non-crystalline Na₂Si₂O₅, reaction Na-O + NH3 → Na-NH2 + H-O of one molecule with one Na-O bond, a single representative Na–O bond, 2.28 Å, whose attacked Na has 5 O nearest neighbours and whose leaving O has 1 Si and 3 Na at angles of 86°, 99° and 134° to it, initial bare state by r2SCAN+rVV10 (remark: a learned potential made the glass) -> net Bader charge of the sodium atom under attack 0.89 e, Bader charge q(O) of the leaving atom -1.61 e